First-principles data

[DFT (PBE)] MnFe2 [P-3m1]: density of states within about 0.2 eV of the Fermi energy = 1.225 states/eV per atom, Fermi-surface average of v_F = 2.768 10⁵ m/s, spin polarization ratio near the Fermi energy = 51.79 %, max. atomic spin moment m_s = 2.087 Bohr magnetons
[LAK] NbWS3Se [P3m1], +2.4% biaxial strain in the (0001) plane (remark: doubtful: the average over energy may be far from the value at the Fermi level itself, and can even change the other way): density of states within about 0.2 eV of the Fermi energy = 0.469 states/eV per atom
[DFT (PBE)] SrIn2Si2 [I4/mmm], on the lattice of SrAg2Si2: density of states within about 0.2 eV of the Fermi energy = 0.488 states/eV per atom
[DFT-LDA] VTe2, sheet (remark: doubtful): density of states within about 0.2 eV of the Fermi energy = 0.889 states/eV per atom, max. atomic spin moment m_s = 0.002 Bohr magnetons
[DFT (r2SCAN)] Zr2TiPtSi4 [No. 6] (remark: doubtful: the average over energy may be far from the value at the Fermi level itself, and can even change the other way): density of states within about 0.2 eV of the Fermi energy = 0.413 states/eV per atom
[RPBE] Cd7Sn [No. 123]: density of states within about 0.2 eV of the Fermi energy = 0.378 states/eV per atom
[revPBE] Ag3In3BiSb [No. 6]: density of states within about 0.2 eV of the Fermi energy = 0.426 states/eV per atom
[DFT (PBEsol)] Ni6BSi2 [No. 189], under uniaxial strain of +1.6% in the [0001] direction: density of states within about 0.2 eV of the Fermi energy = 0.429 states/eV per atom, E(ε) − E(0) = 0.606 meV/atom, σ (uniaxial, tension positive) = 1.264 GPa
[DFT (PBE)] B82 Ni2In (remark: doubtful): density of states within about 0.2 eV of the Fermi energy = 0.657 states/eV per atom
[DFT (PBEsol)] TaWS2Se2, sheet: density of states within about 0.2 eV of the Fermi energy = 0.488 states/eV per atom
[revTPSS] W3Ru [No. 10]: density of states within about 0.2 eV of the Fermi energy = 0.844 states/eV per atom, Fermi-surface average of v_F = 4.525 10⁵ m/s
[MS2] delta-AuSn [P63/mmc]: density of states within about 0.2 eV of the Fermi energy = 0.325 states/eV per atom, Fermi-surface average of v_F = 11.55 10⁵ m/s
[DFT (r2SCAN)] W3GeSi5 [No. 42] (remark: doubtful): density of states within about 0.2 eV of the Fermi energy = 0.076 states/eV per atom
[DFT (r2SCAN)] L12 Fe3Pt, under 6 GPa: density of states within about 0.2 eV of the Fermi energy = 0.978 states/eV per atom, spin polarization ratio near the Fermi energy = -68.35 %, max. atomic spin moment m_s = 3.006 Bohr magnetons; vs lab value: Fe3Pt (Cu3Au type, Pm-3m) at ambient pressure: ordered moment = 2.7 μB (for Fe, 4.2 K, atomically ordered)
[TPSS] B2 AlRu [Pm-3m]: density of states within about 0.2 eV of the Fermi energy = 0.797 states/eV per atom, Fermi-surface average of v_F = 5.524 10⁵ m/s
[r2SCAN+D3(BJ)] hcp Ru [No. 194]: density of states within about 0.2 eV of the Fermi energy = 0.750 states/eV per atom, Fermi-surface average of v_F = 7.324 10⁵ m/s